Relaxed structures from a DFT study of Al on Si's site next to C on N's site in Si3N4 (P63/m)

They can include metastable forms and reference structures, such as a clean host or a free molecule. Learned potentials proposed many of the starting structures, and made any amorphous part.

A periodic cell (AlCN95Si71, charge +1, net moment 1 μB), relaxed in HSE06:
168
Lattice="0 -13.1593 0 11.3963 -6.5797 0 -3.7988 6.5797 11.6104" pbc="T T T"
N 8.616 -15.316 0.72
Si 5.385 -14.676 0.727
Si 10.022 -14.312 0.713
N 5.219 -12.948 0.733
N 1.365 -11.194 0.72
N 8.965 -11.199 0.73
Si -0.21 -10.481 0.713
N 0.001 -8.77 0.687
N 4.81 -8.756 0.718
Si 1.589 -8.096 0.712
Si 6.201 -7.712 0.715
N 1.407 -6.374 0.72
N 9.022 -6.362 0.728
N 5.174 -4.566 0.702
Si 3.583 -3.896 0.719
N 0.996 -2.166 0.737
N 3.788 -2.182 0.728
Si 2.406 -1.151 0.729
Si 7.386 -10.485 0.757
N 7.588 -8.765 0.842
Si 9.179 -8.083 0.759
N 6.217 -6.711 2.08
Si 6.018 -5.017 2.147
N 10.378 -17.545 2.166
Si 7.815 -15.801 2.178
N 6.225 -15.119 2.177
N 2.377 -13.367 2.178
N 10.006 -13.368 2.168
Si 5.158 -12.013 2.187
Si 9.813 -11.653 2.168
Si 2.193 -11.648 2.173
N 3.782 -10.984 2.159
N 6.577 -10.974 2.223
Si 3.993 -9.274 2.165
N 2.414 -8.558 2.161
N 9.998 -8.547 2.23
Si 1.384 -5.431 2.174
Si 8.973 -5.392 2.163
N -0.003 -4.39 2.183
N 2.782 -4.411 2.171
N 7.608 -4.349 2.177
Si 0.21 -2.681 2.19
N 8.617 -15.298 3.63
Si 5.385 -14.695 3.627
Si 10.032 -14.308 3.625
N 5.158 -12.98 3.622
N 1.359 -11.2 3.626
N 8.975 -11.229 3.635
Si -0.215 -10.481 3.622
N 0.005 -8.772 3.621
N 4.768 -8.83 3.624
Si 1.597 -8.107 3.622
Al 6.058 -7.592 3.619
N 1.419 -6.382 3.625
N 9.012 -6.325 3.628
N 5.181 -4.583 3.615
Si 3.586 -3.911 3.623
N 1.058 -2.202 3.617
N 3.8 -2.202 3.632
Si 2.435 -1.155 3.622
Si 7.361 -10.62 3.714
Si 9.298 -8.005 3.709
C 7.726 -8.868 4.421
Si 5.1 -12.086 5.096
Si 2.178 -11.657 5.08
N 6.558 -11.177 5.113
N 3.771 -11.001 5.098
Si 3.986 -9.293 5.067
N 2.419 -8.56 5.083
N -1.384 -6.789 5.085
N 6.153 -6.671 5.149
Si 1.399 -5.445 5.08
Si 8.96 -5.377 5.081
Si -1.553 -5.078 5.081
Si 6.002 -4.979 5.092
N 0.022 -4.393 5.08
N 2.788 -4.414 5.083
N 7.6 -4.337 5.084
Si 0.308 -2.697 5.086
Si 7.816 -2.63 5.084
N 6.223 -1.955 5.088
N -1.202 -1.872 5.1
N 2.381 -0.217 5.079
N -1.022 2.19 5.081
N 7.638 -8.818 5.958
N 8.615 -15.313 6.543
N 1.359 -11.2 6.532
N 8.993 -11.193 6.528
Si 7.384 -10.616 6.487
Si -0.215 -10.482 6.534
N 0.002 -8.774 6.538
N 4.83 -8.784 6.519
Si 1.591 -8.104 6.533
Si -1.37 -7.734 6.541
Si 6.138 -7.677 6.474
N 1.415 -6.381 6.536
N 8.99 -6.363 6.525
Si 3.575 -3.903 6.544
N 3.797 -2.199 6.539
Si -2.103 -1.465 6.486
Si 2.438 -1.15 6.538
N 5.153 -12.992 6.562
N 5.173 -4.557 6.553
N 1.067 -2.206 6.552
Si 5.385 -1.545 6.551
Si 5.16 -12.015 7.984
N 3.795 -10.966 7.983
N 6.581 -10.972 7.956
Si 4.007 -9.257 7.985
N 2.431 -8.547 7.983
N -1.404 -6.787 7.991
N 6.218 -6.81 7.957
Si 1.384 -5.435 7.989
Si -1.579 -5.072 7.993
Si 6.011 -5.058 7.977
N 0.001 -4.394 7.979
N 2.777 -4.409 7.996
N 7.598 -4.386 7.983
Si 0.223 -2.689 7.977
Si 7.81 -2.668 7.992
N -1.39 -1.981 7.952
N 6.224 -1.976 8.003
N 2.391 -0.202 7.981
Si -2.421 1.164 7.989
Si 2.201 1.519 7.981
N -1.024 2.177 7.982
N 7.599 -8.776 9.316
Si 7.394 -10.493 9.418
N 0 -8.771 9.434
N 4.817 -8.755 9.43
Si 1.591 -8.098 9.437
Si -1.381 -7.736 9.443
Si 6.213 -7.74 9.42
N 1.413 -6.374 9.442
N -2.425 -4.613 9.429
N 5.166 -4.635 9.431
Si 3.587 -3.912 9.447
N 1.004 -2.169 9.425
Si -2.208 -1.512 9.417
Si 2.412 -1.154 9.426
N -2.39 0.205 9.428
N 5.222 0.209 9.437
N 1.37 1.971 9.427
Si -0.212 2.675 9.434
N -2.788 4.409 9.447
N 3.795 -2.195 9.458
Si 5.386 -1.519 9.451
Si 5.182 -11.999 10.883
N 3.801 -10.965 10.883
N 6.579 -10.97 10.867
Si 4.006 -9.249 10.887
N 2.426 -8.545 10.886
N -1.415 -6.784 10.889
N 6.203 -6.791 10.868
Si 1.382 -5.422 10.893
Si -1.591 -5.063 10.887
Si 6.005 -5.067 10.883
N -0.002 -4.387 10.878
N 2.781 -4.392 10.908
N 7.591 -4.387 10.887
Si 0.206 -2.673 10.879
Si 7.795 -2.672 10.895
N -1.384 -1.974 10.865
N 6.204 -1.976 10.914
N 2.391 -0.205 10.864
Si -2.422 1.157 10.884
Si 2.207 1.523 10.877
N -1.026 2.179 10.881

A periodic cell (AlCN95Si71), relaxed in HSE06:
168
Lattice="0 -13.1593 0 11.3963 -6.5797 0 -3.7988 6.5797 11.6104" pbc="T T T"
N 8.612 -15.323 0.718
Si 5.387 -14.672 0.729
Si 10.02 -14.321 0.708
N 5.222 -12.944 0.735
N 1.365 -11.198 0.717
N 8.968 -11.206 0.729
Si -0.212 -10.488 0.711
N -0.004 -8.778 0.675
N 4.803 -8.752 0.719
Si 1.582 -8.101 0.707
Si 6.198 -7.711 0.735
N 1.41 -6.377 0.717
N 9.027 -6.367 0.726
N 5.177 -4.575 0.71
Si 3.59 -3.899 0.722
N 0.998 -2.17 0.736
N 3.791 -2.182 0.728
Si 2.406 -1.153 0.73
Si 7.389 -10.487 0.761
N 7.589 -8.767 0.831
Si 9.181 -8.09 0.762
N 6.214 -6.73 2.108
N 10.377 -17.55 2.164
Si 7.812 -15.815 2.177
N 6.228 -15.116 2.177
N 2.375 -13.367 2.177
N 10.017 -13.383 2.159
Si 5.172 -11.998 2.191
Si 9.817 -11.668 2.169
Si 2.2 -11.645 2.172
N 3.786 -10.98 2.153
N 6.591 -10.97 2.226
Si 3.985 -9.26 2.175
N 2.394 -8.568 2.152
N 9.999 -8.56 2.225
Si 1.389 -5.434 2.174
Si 8.973 -5.41 2.173
Si 6.015 -5.045 2.163
N 0.003 -4.398 2.176
N 2.785 -4.411 2.172
N 7.607 -4.362 2.177
Si 0.205 -2.685 2.191
N 8.615 -15.304 3.628
Si 5.386 -14.689 3.627
Si 10.03 -14.313 3.623
N 5.161 -12.975 3.621
N 8.989 -11.272 3.624
N 1.361 -11.201 3.625
Si -0.216 -10.487 3.622
N 0.002 -8.778 3.62
N 4.723 -8.797 3.619
Si 1.594 -8.111 3.621
N 1.424 -6.385 3.626
N 9.029 -6.343 3.628
N 5.185 -4.559 3.616
Si 3.59 -3.906 3.624
N 1.06 -2.208 3.617
N 3.799 -2.195 3.632
Si 2.43 -1.154 3.623
Si 7.405 -10.571 3.716
Si 9.255 -8.061 3.718
Al 6.162 -7.684 3.662
C 7.657 -8.823 4.311
Si 5.12 -12.068 5.09
Si 2.186 -11.653 5.08
N 6.574 -11.164 5.101
N 3.775 -10.997 5.099
Si 3.984 -9.28 5.056
N 2.402 -8.57 5.088
N -1.377 -6.797 5.086
Si 1.403 -5.444 5.08
Si 8.958 -5.393 5.073
Si -1.551 -5.081 5.071
Si 5.99 -4.985 5.095
N 0.028 -4.396 5.081
N 2.793 -4.412 5.085
N 7.598 -4.344 5.084
Si 0.299 -2.693 5.088
Si 7.814 -2.64 5.081
N 6.226 -1.95 5.086
N -1.197 -1.871 5.105
N 2.374 -0.215 5.08
N -1.024 2.186 5.081
N 6.097 -6.654 5.157
N 7.62 -8.79 5.973
N 8.613 -15.316 6.542
N 1.36 -11.201 6.534
N 8.995 -11.187 6.519
Si 7.389 -10.576 6.468
Si -0.216 -10.487 6.532
N -0.002 -8.777 6.546
N 4.825 -8.781 6.517
Si 1.586 -8.107 6.535
Si 9.272 -8.059 6.472
Si -1.372 -7.737 6.539
Si 6.147 -7.675 6.461
N 1.417 -6.381 6.538
N 8.99 -6.366 6.525
Si 3.577 -3.893 6.547
N 3.797 -2.189 6.539
Si 5.387 -1.537 6.547
Si 2.434 -1.147 6.539
N 5.161 -12.984 6.556
N 5.177 -4.527 6.562
N 1.072 -2.211 6.555
N 6.586 -10.963 7.945
N -1.394 -1.981 7.948
Si 5.169 -12.007 7.977
N 3.797 -10.965 7.985
Si 4.009 -9.254 7.976
N 2.428 -8.549 7.985
N -1.406 -6.786 7.988
N 6.209 -6.805 7.959
Si 1.384 -5.432 7.989
Si -1.583 -5.067 7.983
Si 6.008 -5.058 7.975
N 0 -4.393 7.98
N 2.778 -4.407 7.998
N 7.598 -4.387 7.986
Si 0.218 -2.685 7.976
Si 7.808 -2.67 7.99
N 6.226 -1.969 8.001
N 2.388 -0.201 7.986
Si -2.423 1.159 7.983
Si 2.204 1.52 7.983
N -1.023 2.174 7.983
N 7.598 -8.774 9.317
Si 7.392 -10.491 9.41
N -0.001 -8.771 9.435
N 4.815 -8.756 9.429
Si 1.591 -8.098 9.437
Si -1.382 -7.735 9.441
Si 6.21 -7.738 9.413
N 1.413 -6.373 9.443
N -2.426 -4.614 9.425
N 5.168 -4.631 9.434
Si 3.589 -3.91 9.449
N 1.002 -2.168 9.426
Si -2.209 -1.513 9.41
Si 5.387 -1.516 9.449
Si 2.411 -1.154 9.432
N -2.388 0.205 9.428
N 5.225 0.212 9.432
N 1.371 1.971 9.431
Si -0.212 2.674 9.434
N -2.788 4.408 9.445
N 3.796 -2.193 9.456
Si 5.182 -12.002 10.883
N 3.8 -10.968 10.882
N 6.58 -10.973 10.861
Si 4.005 -9.253 10.884
N 2.425 -8.544 10.887
N -1.414 -6.785 10.887
N 6.201 -6.794 10.866
Si 1.383 -5.42 10.895
Si -1.591 -5.062 10.883
Si 6.005 -5.07 10.883
N -0.003 -4.387 10.875
N 2.783 -4.392 10.909
N 7.593 -4.389 10.884
Si 0.205 -2.671 10.882
Si 7.796 -2.673 10.895
N -1.388 -1.977 10.86
N 6.206 -1.976 10.91
N 2.39 -0.208 10.872
Si -2.42 1.156 10.883
Si 2.207 1.518 10.884
N -1.023 2.179 10.883

A periodic cell (AlCN95Si71, charge -1, net moment 1 μB), relaxed in HSE06:
168
Lattice="0 -13.1593 0 11.3963 -6.5797 0 -3.7988 6.5797 11.6104" pbc="T T T"
N 8.614 -15.32 0.733
Si 5.39 -14.679 0.73
Si 10.021 -14.314 0.728
N 5.211 -12.958 0.722
N 1.362 -11.2 0.719
N 8.971 -11.188 0.736
Si -0.218 -10.493 0.723
Si 7.384 -10.475 0.733
N -0.007 -8.78 0.711
N 4.812 -8.755 0.679
N 7.597 -8.765 0.71
Si 1.581 -8.104 0.709
Si 9.19 -8.096 0.728
Si 6.21 -7.711 0.71
N 1.411 -6.379 0.718
N 9.021 -6.371 0.722
N 5.176 -4.562 0.705
Si 3.587 -3.898 0.721
N 1.036 -2.191 0.712
N 3.797 -2.185 0.728
Si 2.419 -1.153 0.721
N 3.787 -10.999 2.128
Si 3.991 -9.274 2.127
N 6.24 -6.709 2.066
N 10.376 -17.568 2.176
Si 7.815 -15.813 2.187
N 6.228 -15.116 2.182
N 2.374 -13.376 2.175
N 10.015 -13.372 2.176
Si 5.18 -12.008 2.174
Si 2.201 -11.654 2.169
Si 9.816 -11.653 2.179
N 6.582 -10.991 2.181
N 2.401 -8.564 2.153
N 10.071 -8.528 2.159
Si 1.391 -5.437 2.176
Si 8.964 -5.426 2.176
Si 6.019 -5.042 2.153
N 0.011 -4.398 2.172
N 2.79 -4.413 2.175
N 7.61 -4.357 2.182
Si 0.231 -2.685 2.166
N 8.62 -15.304 3.634
Si 5.389 -14.676 3.631
Si 10.034 -14.31 3.633
N 5.199 -12.954 3.629
N 8.98 -11.255 3.63
N 1.373 -11.198 3.624
Si -0.212 -10.493 3.626
Si 7.418 -10.488 3.628
N 0.006 -8.781 3.63
C 4.8 -8.788 3.628
N 7.728 -8.838 3.625
Si 1.603 -8.117 3.628
Si 9.236 -8.112 3.624
Al 6.34 -7.667 3.627
N 1.426 -6.388 3.628
N 9.005 -6.379 3.627
N 5.191 -4.601 3.629
Si 3.605 -3.918 3.628
N 1.036 -2.2 3.622
N 3.803 -2.198 3.627
Si 2.421 -1.166 3.623
Si 5.18 -12.008 5.084
Si 2.201 -11.654 5.08
N 3.787 -10.999 5.127
N 6.581 -10.991 5.076
Si 3.991 -9.275 5.129
N 2.401 -8.564 5.103
N -1.381 -6.793 5.091
Si 1.391 -5.437 5.08
Si 8.964 -5.425 5.077
Si -1.581 -5.073 5.081
Si 6.019 -5.041 5.105
N 0.011 -4.398 5.079
N 2.791 -4.414 5.082
N 7.611 -4.356 5.08
Si 0.23 -2.685 5.078
Si 7.816 -2.653 5.08
N 6.229 -1.956 5.081
N -1.326 -1.949 5.089
N 2.375 -0.217 5.07
N -1.02 2.172 5.077
N 6.239 -6.708 5.189
N 8.614 -15.319 6.537
N 5.212 -12.958 6.536
N 1.363 -11.199 6.529
N 8.97 -11.19 6.525
Si -0.218 -10.492 6.529
Si 7.382 -10.475 6.524
N -0.006 -8.779 6.549
N 7.596 -8.765 6.54
Si 1.582 -8.103 6.546
Si 9.188 -8.096 6.519
Si -1.375 -7.734 6.54
Si 6.208 -7.71 6.545
N 1.41 -6.378 6.538
N 9.021 -6.371 6.531
Si 3.588 -3.899 6.537
N 1.036 -2.192 6.529
N 3.798 -2.186 6.527
Si 5.391 -1.52 6.534
Si 2.419 -1.154 6.523
N 4.811 -8.755 6.578
N 5.178 -4.561 6.553
Si 5.176 -12.005 7.983
N 3.795 -10.967 8
N 6.578 -10.986 7.978
Si 4.009 -9.251 8.009
N 2.418 -8.554 7.998
N -1.407 -6.78 7.987
N 6.178 -6.778 8.016
Si 1.378 -5.426 7.985
Si -1.596 -5.057 7.978
Si 6.003 -5.057 7.991
N -0.004 -4.389 7.976
N 2.778 -4.407 7.986
N 7.597 -4.385 7.985
Si 0.209 -2.676 7.969
Si 7.808 -2.672 7.981
N -1.374 -1.97 7.973
N 6.226 -1.966 7.986
N 2.387 -0.202 7.967
Si -2.422 1.152 7.979
Si 2.205 1.521 7.978
N -1.025 2.177 7.983
Si 7.379 -10.483 9.429
N -0.005 -8.77 9.442
N 7.591 -8.77 9.433
Si 1.587 -8.099 9.443
Si -1.382 -7.73 9.435
Si 6.212 -7.728 9.448
N 1.407 -6.375 9.436
N -2.433 -4.609 9.429
N 5.17 -4.602 9.445
Si 3.585 -3.904 9.438
N 1.017 -2.176 9.41
N 3.796 -2.191 9.423
Si -2.214 -1.521 9.421
Si 5.387 -1.519 9.435
Si 2.415 -1.151 9.416
N -2.39 0.204 9.43
N 5.207 0.204 9.433
N 1.368 1.975 9.425
Si -0.215 2.675 9.431
N -2.781 4.408 9.431
N 4.815 -8.754 9.459
N 2.38 -0.2 10.848
Si 5.174 -12.008 10.885
N 3.797 -10.967 10.891
N 6.573 -10.984 10.879
Si 4.007 -9.254 10.901
N 2.425 -8.547 10.891
N -1.413 -6.781 10.883
N 6.191 -6.779 10.897
Si 1.378 -5.424 10.886
Si -1.594 -5.057 10.879
Si 6.004 -5.056 10.893
N -0.004 -4.387 10.865
N 2.781 -4.406 10.889
N 7.596 -4.388 10.882
Si 0.21 -2.67 10.858
Si 7.809 -2.674 10.88
N -1.381 -1.976 10.868
N 6.227 -1.968 10.883
Si -2.421 1.152 10.881
Si 2.203 1.521 10.878
N -1.022 2.175 10.882

A periodic cell (AlCN95Si71, charge +1, net moment 1 μB), relaxed in DD-r2SCAN (24.8% exact exchange):
168
Lattice="0 -13.1054 0 11.3496 -6.5527 0 -3.7832 6.5527 11.5686" pbc="T T T"
N 8.579 -15.255 0.717
Si 5.363 -14.614 0.723
Si 9.98 -14.257 0.71
N 5.198 -12.894 0.73
N 1.362 -11.151 0.717
N 8.931 -11.155 0.728
Si -0.206 -10.44 0.71
N 0.002 -8.735 0.684
N 4.789 -8.723 0.716
Si 1.582 -8.062 0.709
Si 6.175 -7.684 0.712
N 1.402 -6.347 0.717
N 8.985 -6.335 0.726
N 5.156 -4.548 0.699
Si 3.572 -3.881 0.715
N 0.991 -2.16 0.734
N 3.773 -2.174 0.725
Si 2.395 -1.149 0.726
Si 7.359 -10.444 0.754
N 7.558 -8.731 0.836
Si 9.142 -8.049 0.756
N 6.19 -6.686 2.07
Si 5.995 -4.998 2.137
N 10.338 -17.472 2.158
Si 7.781 -15.736 2.169
N 6.198 -15.057 2.169
N 2.368 -13.316 2.17
N 9.966 -13.317 2.16
Si 5.138 -11.963 2.179
Si 2.185 -11.605 2.165
Si 9.775 -11.609 2.161
N 3.767 -10.941 2.151
N 6.553 -10.93 2.215
Si 3.973 -9.238 2.157
N 2.403 -8.523 2.153
N 9.957 -8.512 2.221
Si 1.381 -5.408 2.166
Si 8.939 -5.369 2.155
N -0.002 -4.374 2.174
N 2.774 -4.393 2.162
N 7.578 -4.332 2.168
Si 0.208 -2.671 2.182
N 8.58 -15.237 3.617
Si 5.363 -14.633 3.614
Si 9.991 -14.252 3.612
N 5.137 -12.925 3.609
N 1.356 -11.157 3.613
N 8.943 -11.184 3.622
Si -0.21 -10.439 3.609
N 4.746 -8.798 3.61
N 0.006 -8.737 3.607
Si 1.59 -8.072 3.608
Al 6.012 -7.552 3.604
N 1.415 -6.355 3.612
N 8.977 -6.296 3.615
N 5.164 -4.567 3.602
Si 3.575 -3.897 3.609
N 1.052 -2.196 3.604
N 3.786 -2.194 3.619
Si 2.424 -1.155 3.609
Si 7.335 -10.583 3.7
Si 9.265 -7.968 3.695
C 7.698 -8.834 4.401
Si 3.967 -9.258 5.049
Si 5.083 -12.035 5.078
Si 2.171 -11.614 5.061
N 6.535 -11.131 5.095
N 3.756 -10.958 5.079
N 2.408 -8.526 5.065
N -1.377 -6.765 5.067
N 6.129 -6.648 5.13
Si 1.397 -5.422 5.061
Si 8.926 -5.353 5.062
Si -1.544 -5.06 5.062
Si 5.98 -4.963 5.074
N 0.023 -4.376 5.061
N 2.781 -4.396 5.064
N 7.569 -4.32 5.066
Si 0.304 -2.686 5.068
Si 7.782 -2.619 5.065
N -1.199 -1.864 5.082
N 6.196 -1.947 5.069
N 2.371 -0.221 5.06
N -1.015 2.181 5.062
N 7.607 -8.782 5.945
N 8.578 -15.252 6.519
N 5.133 -12.937 6.539
N 1.356 -11.157 6.508
N 8.959 -11.15 6.504
Si 7.358 -10.574 6.465
Si -0.21 -10.441 6.51
N 4.81 -8.751 6.495
N 0.003 -8.739 6.514
Si 1.585 -8.07 6.509
Si -1.365 -7.705 6.517
Si 6.114 -7.651 6.45
N 1.411 -6.354 6.512
N 8.954 -6.336 6.501
N 5.155 -4.541 6.529
Si 3.565 -3.889 6.52
N 1.062 -2.2 6.528
N 3.783 -2.191 6.515
Si -2.094 -1.457 6.463
Si 5.363 -1.537 6.527
Si 2.426 -1.149 6.514
N 6.557 -10.927 7.927
N 6.194 -6.785 7.927
Si 5.988 -5.041 7.948
Si 0.221 -2.679 7.948
N -1.385 -1.973 7.922
Si 5.141 -11.965 7.955
N 3.781 -10.922 7.954
Si 3.989 -9.22 7.955
N 2.42 -8.512 7.954
N -1.397 -6.763 7.961
Si 1.381 -5.412 7.96
Si -1.57 -5.055 7.963
N 0.003 -4.378 7.95
N 2.769 -4.391 7.967
N 7.568 -4.369 7.954
Si 7.776 -2.658 7.963
N 6.197 -1.968 7.974
N 2.382 -0.206 7.952
Si -2.409 1.16 7.96
Si 2.194 1.508 7.951
N -1.017 2.168 7.953
N 7.569 -8.742 9.284
Si 7.367 -10.452 9.384
N 0.001 -8.737 9.4
N 4.797 -8.722 9.396
Si 1.585 -8.064 9.402
Si -1.376 -7.708 9.409
Si 6.187 -7.712 9.385
N 1.408 -6.347 9.408
N -2.412 -4.596 9.394
N 5.148 -4.618 9.397
Si 3.576 -3.898 9.412
N 0.999 -2.163 9.391
N 3.781 -2.187 9.424
Si -2.199 -1.505 9.382
Si 5.364 -1.512 9.417
Si 2.402 -1.153 9.392
N -2.38 0.205 9.394
N 5.201 0.209 9.403
N 1.367 1.961 9.392
Si -0.208 2.663 9.399
N -2.778 4.389 9.412
Si 5.163 -11.949 10.843
N 3.786 -10.921 10.843
N 6.555 -10.925 10.827
Si 3.989 -9.212 10.847
N 2.414 -8.51 10.847
N -1.408 -6.76 10.849
N 6.179 -6.767 10.828
Si 5.982 -5.05 10.844
Si -1.582 -5.046 10.847
N -0.002 -4.37 10.838
N 7.561 -4.371 10.847
Si 0.203 -2.663 10.84
N -1.38 -1.966 10.825
N 2.382 -0.208 10.824
Si -2.409 1.153 10.845
Si 2.2 1.513 10.837
N -1.019 2.171 10.841
Si 1.378 -5.399 10.853
N 2.772 -4.374 10.869
Si 7.762 -2.662 10.856
N 6.177 -1.968 10.874

A periodic cell (AlCN95Si71), relaxed in DD-r2SCAN (24.8% exact exchange):
168
Lattice="0 -13.1054 0 11.3496 -6.5527 0 -3.7832 6.5527 11.5686" pbc="T T T"
N 8.576 -15.262 0.716
Si 5.365 -14.61 0.726
Si 9.978 -14.265 0.705
N 5.2 -12.89 0.732
N 1.362 -11.154 0.715
N 8.935 -11.161 0.726
Si -0.207 -10.446 0.708
N -0.002 -8.742 0.674
N 4.782 -8.718 0.717
Si 1.575 -8.066 0.705
Si 6.172 -7.682 0.733
N 1.406 -6.35 0.715
N 8.991 -6.339 0.724
N 5.159 -4.557 0.708
Si 3.579 -3.884 0.72
N 0.994 -2.163 0.733
N 3.777 -2.174 0.725
Si 2.396 -1.151 0.727
Si 7.362 -10.445 0.758
N 7.559 -8.732 0.826
Si 9.144 -8.054 0.759
N 3.771 -10.936 2.146
N 2.383 -8.533 2.145
N 6.188 -6.705 2.1
N 10.337 -17.477 2.156
Si 7.778 -15.749 2.169
N 6.201 -15.054 2.169
N 2.366 -13.315 2.169
N 9.978 -13.331 2.151
Si 5.153 -11.948 2.183
Si 2.193 -11.601 2.164
Si 9.779 -11.623 2.161
N 6.567 -10.927 2.217
Si 3.967 -9.222 2.167
N 9.959 -8.523 2.216
Si 1.386 -5.41 2.166
Si 8.939 -5.385 2.165
Si 5.993 -5.026 2.155
N 0.004 -4.38 2.168
N 2.777 -4.392 2.164
N 7.577 -4.344 2.169
Si 0.204 -2.674 2.183
N 8.579 -15.242 3.615
Si 5.363 -14.626 3.614
Si 9.988 -14.257 3.61
N 5.14 -12.919 3.608
N 1.359 -11.157 3.612
N 8.956 -11.229 3.611
Si -0.211 -10.445 3.609
N 4.701 -8.764 3.606
N 0.003 -8.742 3.608
Si 1.588 -8.076 3.608
Al 6.131 -7.651 3.649
N 1.42 -6.357 3.613
N 8.994 -6.314 3.616
N 5.167 -4.541 3.603
Si 3.58 -3.89 3.611
N 1.054 -2.201 3.604
N 3.784 -2.186 3.619
Si 2.419 -1.152 3.61
Si 7.378 -10.533 3.701
Si 9.22 -8.023 3.703
C 7.627 -8.788 4.28
Si 3.966 -9.242 5.039
Si 5.102 -12.016 5.071
Si 2.179 -11.608 5.062
N 6.55 -11.117 5.083
N 3.76 -10.953 5.081
N 2.391 -8.534 5.07
N -1.37 -6.772 5.068
N 6.073 -6.63 5.14
Si 1.401 -5.42 5.062
Si 8.924 -5.368 5.055
Si -1.542 -5.063 5.053
Si 5.968 -4.967 5.077
N 0.029 -4.378 5.063
N 2.785 -4.393 5.067
N 7.568 -4.327 5.065
Si 0.295 -2.681 5.07
Si 7.78 -2.628 5.063
N -1.194 -1.862 5.087
N 6.199 -1.941 5.068
N 2.365 -0.218 5.062
N -1.017 2.179 5.063
N 7.589 -8.754 5.963
Si 7.362 -10.533 6.446
Si 9.233 -8.023 6.45
Si 6.121 -7.646 6.439
N 8.577 -15.255 6.518
N 5.141 -12.928 6.532
N 1.357 -11.156 6.511
N 8.961 -11.143 6.496
Si -0.211 -10.445 6.509
N -0.001 -8.742 6.523
N 4.804 -8.747 6.494
Si 1.58 -8.071 6.511
Si -1.367 -7.708 6.516
N 1.412 -6.353 6.514
N 8.954 -6.338 6.502
N 5.159 -4.511 6.538
Si 3.567 -3.878 6.523
N 1.066 -2.204 6.531
N 3.782 -2.18 6.516
Si 5.365 -1.528 6.524
Si 2.422 -1.145 6.516
Si 5.15 -11.956 7.948
N 6.562 -10.917 7.916
Si 3.991 -9.217 7.947
N 6.184 -6.779 7.93
Si 5.985 -5.039 7.946
Si 0.215 -2.674 7.947
N -1.389 -1.972 7.919
N 3.782 -10.921 7.957
N 2.417 -8.514 7.956
N -1.399 -6.761 7.959
Si 1.381 -5.408 7.96
Si -1.574 -5.049 7.954
N 0.002 -4.376 7.952
N 2.769 -4.388 7.969
N 7.568 -4.369 7.957
Si 7.774 -2.658 7.961
N 6.199 -1.96 7.972
N 2.38 -0.204 7.957
Si -2.41 1.157 7.954
Si 2.197 1.511 7.954
N -1.016 2.167 7.955
N 7.567 -8.739 9.286
Si 7.365 -10.449 9.376
N 0 -8.736 9.401
N 4.794 -8.722 9.395
Si 1.585 -8.063 9.403
Si -1.377 -7.706 9.406
Si 6.184 -7.709 9.379
N 1.408 -6.345 9.409
N -2.413 -4.596 9.391
N 5.15 -4.613 9.4
Si 3.578 -3.895 9.415
N 0.997 -2.161 9.393
N 3.781 -2.184 9.422
Si -2.2 -1.505 9.377
Si 5.365 -1.508 9.415
Si 2.4 -1.151 9.399
N -2.378 0.206 9.394
N 5.204 0.213 9.398
N 1.368 1.961 9.398
Si -0.207 2.662 9.4
N -2.777 4.389 9.411
Si 5.163 -11.951 10.844
N 3.786 -10.923 10.843
N 6.556 -10.928 10.822
Si 3.987 -9.215 10.845
N 2.414 -8.509 10.848
N -1.407 -6.76 10.848
N 6.177 -6.769 10.827
Si 5.983 -5.052 10.844
Si -1.582 -5.045 10.844
N -0.002 -4.369 10.836
N 7.563 -4.372 10.845
Si 0.202 -2.66 10.843
N -1.383 -1.968 10.821
N 2.381 -0.21 10.833
Si -2.407 1.152 10.844
Si 2.2 1.509 10.845
N -1.016 2.171 10.844
Si 1.379 -5.396 10.855
N 2.774 -4.374 10.869
Si 7.763 -2.662 10.855
N 6.18 -1.967 10.871
